Relaxed structures from a DFT study of atomic H adsorbed on Al-terminated Ni2Al3(10-11)

They can include metastable forms and reference structures, such as a clean host or a free molecule. Learned potentials proposed many of the starting structures, and made any amorphous part.

A slab (Al60HNi30), relaxed in rev-vdW-DF2 with the first 50 atoms held:
91
Lattice="11.7163 0 0 -5.5533 10.3166 0 0 0 22.5" pbc="T T F"
Al 5.361 1.13 6
Al 1.908 3.193 6
Al -1.546 5.256 6
Al 6.716 7.32 6
Al 3.262 9.383 6
Al 2.685 0.572 6.107
Al 8.154 1.882 6.054
Al -0.769 2.635 6.107
Al 4.7 3.946 6.054
Al 7.493 4.698 6.107
Al 1.246 6.009 6.054
Al 4.039 6.762 6.107
Al -2.208 8.072 6.054
Al 0.585 8.825 6.107
Al 6.055 10.136 6.054
Ni 9.837 0.777 7.418
Ni 6.383 2.841 7.418
Ni 2.929 4.904 7.418
Ni -0.524 6.967 7.418
Ni -3.978 9.031 7.418
Ni 7.162 0.221 7.528
Ni 3.708 2.284 7.528
Ni 0.254 4.348 7.528
Ni -3.2 6.411 7.528
Ni 5.063 8.474 7.528
Al 2.598 0.427 8.839
Al -0.856 2.49 8.839
Al 7.407 4.553 8.839
Al 3.953 6.617 8.839
Al 0.499 8.68 8.839
Al 5.391 1.179 8.892
Al 8.184 1.932 8.946
Al 1.937 3.243 8.892
Al 4.73 3.995 8.946
Al -1.517 5.306 8.892
Al 1.276 6.059 8.946
Al 6.746 7.369 8.892
Al -2.178 8.122 8.946
Al 3.292 9.433 8.892
Al 6.085 10.185 8.946
Ni 7.074 0.074 10.257
Ni 3.62 2.138 10.257
Ni 0.166 4.201 10.257
Ni -3.287 6.264 10.257
Ni 4.975 8.328 10.257
Ni 0.945 1.582 10.366
Ni 9.207 3.645 10.366
Ni 5.753 5.708 10.366
Ni 2.299 7.771 10.366
Ni -1.155 9.835 10.366
Al 8.1 1.804 11.636
Al 4.657 3.861 11.636
Al 1.212 5.925 11.635
Al 5.998 10.065 11.635
Al 2.608 0.451 11.709
Al -0.85 2.516 11.72
Al -1.468 5.348 11.742
Al 3.974 6.635 11.721
Al 6.759 7.432 11.741
Al -2.26 7.984 11.655
Al 0.515 8.7 11.708
Al 5.412 1.216 11.757
Al 1.963 3.279 11.774
Al 7.444 4.615 11.777
Al 3.311 9.472 11.774
Ni 0.82 1.393 13.216
Ni 6.421 2.903 13.22
Ni 9.064 3.462 13.229
Ni 5.661 5.496 13.23
Ni -0.475 7.058 13.249
Ni 2.192 7.571 13.216
Ni -3.923 9.117 13.247
Ni -1.265 9.65 13.206
Ni 9.89 0.852 13.272
Ni 2.97 4.985 13.273
Al 7.979 1.589 14.404
Al 4.525 3.652 14.402
Al -1.65 5.286 14.415
Al 1.032 5.694 14.395
Al 6.791 7.244 14.414
Al 5.88 9.799 14.394
Al 2.721 0.64 14.459
Al 5.351 1.111 14.454
Al -0.746 2.739 14.46
Al 1.889 3.168 14.482
Al 4.119 6.83 14.46
Al -2.346 7.841 14.458
Al 0.629 8.889 14.459
Al 3.249 9.354 14.481
Al 7.416 4.566 14.73
H 7.335 4.423 16.333

A slab (Al60HNi30), relaxed in rev-vdW-DF2 with the first 50 atoms held:
91
Lattice="11.7163 0 0 -5.5533 10.3166 0 0 0 22.5" pbc="T T F"
Al 5.361 1.13 6
Al 1.908 3.193 6
Al -1.546 5.256 6
Al 6.716 7.32 6
Al 3.262 9.383 6
Al 2.685 0.572 6.107
Al 8.154 1.882 6.054
Al -0.769 2.635 6.107
Al 4.7 3.946 6.054
Al 7.493 4.698 6.107
Al 1.246 6.009 6.054
Al 4.039 6.762 6.107
Al -2.208 8.072 6.054
Al 0.585 8.825 6.107
Al 6.055 10.136 6.054
Ni 9.837 0.777 7.418
Ni 6.383 2.841 7.418
Ni 2.929 4.904 7.418
Ni -0.524 6.967 7.418
Ni -3.978 9.031 7.418
Ni 7.162 0.221 7.528
Ni 3.708 2.284 7.528
Ni 0.254 4.348 7.528
Ni -3.2 6.411 7.528
Ni 5.063 8.474 7.528
Al 2.598 0.427 8.839
Al -0.856 2.49 8.839
Al 7.407 4.553 8.839
Al 3.953 6.617 8.839
Al 0.499 8.68 8.839
Al 5.391 1.179 8.892
Al 8.184 1.932 8.946
Al 1.937 3.243 8.892
Al 4.73 3.995 8.946
Al -1.517 5.306 8.892
Al 1.276 6.059 8.946
Al 6.746 7.369 8.892
Al -2.178 8.122 8.946
Al 3.292 9.433 8.892
Al 6.085 10.185 8.946
Ni 7.074 0.074 10.257
Ni 3.62 2.138 10.257
Ni 0.166 4.201 10.257
Ni -3.287 6.264 10.257
Ni 4.975 8.328 10.257
Ni 0.945 1.582 10.366
Ni 9.207 3.645 10.366
Ni 5.753 5.708 10.366
Ni 2.299 7.771 10.366
Ni -1.155 9.835 10.366
Al 8.113 1.789 11.637
Al 4.652 3.854 11.63
Al -2.265 7.986 11.63
Al 5.992 10.056 11.637
Al 2.605 0.446 11.7
Al -0.846 2.506 11.725
Al 7.42 4.569 11.7
Al 1.194 5.922 11.652
Al 3.958 6.619 11.691
Al 0.498 8.685 11.691
Al 5.416 1.213 11.774
Al 1.961 3.281 11.765
Al -1.495 5.345 11.765
Al 6.763 7.407 11.774
Al 3.307 9.459 11.837
Ni 0.839 1.398 13.192
Ni 6.429 2.929 13.248
Ni 9.095 3.465 13.192
Ni 5.644 5.507 13.177
Ni 2.203 7.61 13.221
Ni -3.922 9.113 13.247
Ni -1.28 9.643 13.177
Ni 9.872 0.834 13.307
Ni 2.974 4.977 13.262
Ni -0.481 7.042 13.262
Al 7.976 1.618 14.397
Al 4.524 3.645 14.4
Al 1.105 5.773 14.434
Al 4.096 6.817 14.417
Al -2.389 7.774 14.399
Al 0.608 8.902 14.416
Al 5.907 9.854 14.397
Al 2.733 0.647 14.452
Al 5.365 1.095 14.481
Al -0.757 2.655 14.488
Al 1.864 3.185 14.466
Al 7.537 4.777 14.452
Al -1.533 5.214 14.466
Al 6.683 7.306 14.48
Al 3.252 9.365 14.726
H 3.195 9.262 16.343
